r2SCAN+U gives NiPdO3 [R-3] a m$_{e}$* (DOS) of 8.8 m₀, an effective conduction band density of states (300 K) of 6.5e+20 cm⁻³, an energy separation to the next conduction band of the same spin of 0.22 eV, a hole effective mass of 3.7 m₀, a hole density-of-states effective mass of 11 m₀ and an effective density of states at the valence band edge at 300 K of 8.9e+20 cm⁻³.
r2SCAN+rVV10 gives Be$_{2}$RbCsAs$_{2}$ [No. 8] a m$_{e}$* (DOS) of 3.4 m₀, an effective conduction band density of states (300 K) of 1.6e+20 cm⁻³, an energy separation between the two lowest conduction bands of 0.13 eV, a hole effective mass of 0.44 m₀, a hole density-of-states effective mass of 3.8 m₀ and an effective density of states at the valence band edge at 300 K of 1.9e+20 cm⁻³.